DFT results

crystal  space group  functional  harmonic C_V per unit volume at 298 K from r2SCAN with a Hubbard U correction [MJ/(m³·K)]
elpasolite-type K2LiFeF6  -  derived from harmonic phonons (r2SCAN+U, with PBE+U's Born charges)  2.83
Li6AlCrO4F4  P2/c  derived from harmonic phonons (r2SCAN+U, with PBEsol+U's Born charges)  3.81
TiNb3O6  R-3  r2SCAN+U  2.40
Li2NiMnO4  P2/c  derived from harmonic phonons (r2SCAN+U, with PBEsol+U's Born charges)  3.59